First-principles data

When B2AsN [P-4m2] is calculated with B3PW91, the calculated min. direct gap is 1.235 eV.
When ordered Ga₀.₂₅Al₀.₇₅P₀.₂₅As₀.₇₅ [Cm] ((010) biaxial strain, ε = -1.5%) is calculated with HSE, the calculated min. direct gap is 2.403 eV.
When ScGaAlN₃ [P3m1] ((0001) biaxial strain, ε = -1.5%) is calculated with TM, the calculated min. direct gap is 1.905 eV.
We ran rSCAN on Ba₂ZnO₃ [Cmc2₁] and found that its calculated min. direct gap is 2.445 eV.